Calculated properties

orthorhombic Sn₂Ge₃SeTe₄ (space group Imm2, no. 44), (100) face, 8.4 Å thick film
functional: DFT (PBEsol)
E_vac − E_CBM: 4.14 eV

Rb₂AgNbS₄, (010) film, t ≈ 14 Å, outermost S atoms replaced with Te
functional: vdW-DF-cx
E_vac − E_CBM: 3.44 eV

orthorhombic Cd₂ZnS₂Te (space group Imm2, no. 44), (100) face, 8.3 Å thick film
functional: r²SCAN-L
E_vac − E_CBM: 3.87 eV

monoclinic Cd₃HgSeTe₃ (space group Cm, no. 8), (010) face, 6.8 Å thick film
functional: DFT (r2SCAN)
E_vac − E_CBM: 3.95 eV